DFT results

Q: What does DFT-r2SCAN give for delta′-niobium nitride?
A: The unit-cell edge length a is 2.926 Å, the unit cell dimension c is 5.846 Å, the ρ is 8.190 g/cm^3, the average nearest-neighbor distance is 2.234 Å and the mean Nb–neighbor distance (6 nearest neighbors) is 2.234 Å.
When NbN (P63/mmc) is measured, a = 2.968, c = 5.549 Å (δ', anti-NiAs type, 298 K). When NbN (hexagonal) is measured, the density is 8.43 g/cm³.

Q: What does DFT-r2SCAN give for Sn_In (site 3 of 3) in Ag6 Au5 In3 (P3m1, no. 156) (11.1% Sn doping)?
A: The unit-cell edge length a is 3.028 Å, the unit cell dimension c is 32.97 Å, the doped-site bond distance d_avg, averaged over the 12 nearest neighbours is 3.031 Å and the ΔV_atom/V_atom is 0.537 %.

Q: What does r2SCAN+rVV10 give for Mo3 S3 Se5 V1 (P3m1, no. 156)?
A: The unit-cell edge length a is 3.261 Å and the unit cell dimension c is 25.46 Å.

Task: estimate the DFT-HSE06 result for Ge_O in ilmenite-type magnesium titanate (on 1 of 24 sublattice sites).
Answer: unit-cell edge length a 5.125 Å, unit cell dimension c 14.14 Å and ΔV_atom/V_atom 5.806 %

Task: estimate the r2SCAN+D3(BJ) result for In_Cd in Cd1 I4 Pb1 (C2/m, no. 12) (on 1 of 6 sublattice sites).
Answer: unit-cell edge length a 15.96 Å, length of lattice vector b 4.415 Å, unit cell dimension c 7.766 Å, doped-site bond distance d_avg, averaged over the 6 nearest neighbours 3.146 Å and ΔV_atom/V_atom 0.319 %

Q: What does DFT-r2SCAN give for Ir substituting for Pt in YPt2B (P3212) (1 in 18)?
A: The unit-cell edge length a is 5.332 Å, the unit cell dimension c is 7.911 Å, the doped-site bond distance d_avg, averaged over the 2 nearest neighbours is 2.039 Å and the ΔV_atom/V_atom is -0.237 %.

Task: estimate the DFT-r2SCAN result for Sc_Ca in Ca1 In3 (P63/mmc, no. 194) (on 1 of 6 sublattice sites).
Answer: unit-cell edge length a 6.702 Å, unit cell dimension c 5.208 Å, doped-site bond distance d_avg, averaged over the 12 nearest neighbours 3.257 Å and ΔV_atom/V_atom -2.293 %

Task: estimate the DFT-r2SCAN result for Na_Si in Al1 Co2 Si2 (P-3m1, no. 164) (8.33% Na doping).
Answer: unit-cell edge length a 3.922 Å, unit cell dimension c 4.639 Å, doped-site bond distance d_avg, averaged over the 11 nearest neighbours 2.672 Å and ΔV_atom/V_atom 2.694 %

Q: What does DFT-r2SCAN give for Au_Ir in Al2 Hf1 Ir1 (Cmcm, no. 63) (on 1 of 8 sublattice sites)?
A: The unit-cell edge length a is 4.163 Å, the length of lattice vector b is 9.647 Å, the unit cell dimension c is 6.704 Å, the doped-site bond distance d_avg, averaged over the 9 nearest neighbours is 2.722 Å and the ΔV_atom/V_atom is 0.294 %.

Q: What does DFT-r2SCAN give for ordered CdSn0.5Ge0.5As2 (I-4, no. 82)?
A: The unit-cell edge length a is 6.059 Å and the unit cell dimension c is 11.68 Å.

Q: What does DFT-r2SCAN give for Al4 Ir1 Ni2 Pt1 (Cm, no. 8)?
A: The unit-cell edge length a is 5.746 Å, the length of lattice vector b is 5.745 Å and the unit cell dimension c is 6.917 Å.

Q: What does DFT-r2SCAN give for Al3 Cu1 Ru2 (P4/nmm, no. 129)?
A: The unit-cell edge length a is 4.239 Å and the unit cell dimension c is 8.760 Å.

Task: estimate the DFT-r2SCAN result for Sn_Al in Al1 Pd3 (I4/mcm, no. 140) (on 1 of 8 sublattice sites).
Answer: unit-cell edge length a 5.397 Å, unit cell dimension c 8.108 Å, doped-site bond distance d_avg, averaged over the 8 nearest neighbours 2.685 Å and ΔV_atom/V_atom 1.425 %

Task: estimate the DFT-r2SCAN result for Ir_Ge in chalcopyrite zinc germanium phosphide (on 1 of 8 sublattice sites).
Answer: unit-cell edge length a 5.449 Å, unit cell dimension c 10.66 Å, doped-site bond distance d_avg, averaged over the 4 nearest neighbours 2.262 Å and ΔV_atom/V_atom -0.553 %

Q: What does DFT-HSE06 give for SrZnAsF (P4/nmm)?
A: The unit-cell edge length a is 4.116 Å, the unit cell dimension c is 9.176 Å, the ρ is 5.274 g/cm^3, the average nearest-neighbor distance is 2.531 Å and the minimum nearest-neighbour distance is 2.491 Å.

Task: estimate the DFT-r2SCAN result for Al substituting for Zn in Hg2Zn2Se3Te (P-4m2) (1 in 8).
Answer: unit-cell edge length a 4.243 Å, unit cell dimension c 12.28 Å, doped-site bond distance d_avg, averaged over the 4 nearest neighbours 2.444 Å and ΔV_atom/V_atom 1.313 %